Within r2SCAN meta-GGA, Cl substituting for Se in a sheet of Mo2SSeTe2 (1 in 6) is found to have a computed widest gap near the Fermi level of 1.180 eV and a computed gap between filled and empty levels of 0.000 eV.

Within TASK, Cl_O (site 2 of 2) in YScCu2O4 in P-3m1 (sublattice concentration 1/16) is found to have a net spin moment of the cell of 0.997 μB and a largest spin moment on one atom of 0.155 μB.